According to DD-RSH-CAM, a Tl-for-Pb substitution (TlPb) in PZT 75/25 (Pb4Zr3TiO12) [#1] (1a site at (0.24, 0.5, 0.74)) has a transition level above valence band (+1/-1) of 1.05 eV and a transition level below conduction band (+1/-1) of 3.40 eV.